MACE-MPA-0 (machine-learned potential) predicts that SiSe2 (space group P63/mmc) (remark: doubtful: it includes the strain energy of another functional's geometry) has a ΔH_f of 0.06 eV per atom. In experiments on SiSe2 (phase not stated), the formation enthalpy is -177.6 kJ/mol (single crystal, 298.15 K, fluorine combustion calorimetry).

r²SCAN predicts that monoclinic Ga₅P₃As₂ (space group C2) has a mean atomic volume of 21.2 Å³ per atom.